Calculated properties

| Compound | Method | Remark | Hole barrier [eV] |
|---|---|---|---|
| a-Sr0.8Dy0.2O1.1 on a GaN substrate | r²SCAN with hybrid band edges | a learned potential made the glass; 4f levels left out | 0.129 |
| a-Al2O3 with a largely disordered NbNi metal gate, with 4.5 interfacial O atoms per nm² | r²SCAN with HSE06 band edges | a learned potential made the glass; doubtful | 4.143 |